DFT results

| formula | space group | theory | result |
|---|---|---|---|
| Mn$_2$FeAuN | P4/mmm | r2SCAN | volume per atom 12 Å3/atom |
| K(H2SO4)(HSO4) | P21/c | HSE06 | computed direct gap E$_g$^dir 7.75 eV; computed E$_g$ (with SOC) 7.73 eV |
| YTi$_2$Nb | P4/mmm | r2SCAN | average partial charge on yttrium by Bader partitioning 1.03 e; average partial charge on titanium by Bader partitioning 0.07 e; average partial charge on niobium by Bader partitioning -1.17 e |
| SrRh$_2$P$_2$ | P3$_2$21 | r²SCAN + SOC | valence-band spin-splitting energy 11 meV; spin splitting Δ$_{CB}$ 13 meV; conduction band spin splitting parameter α$_c$ 0.29 eV Å |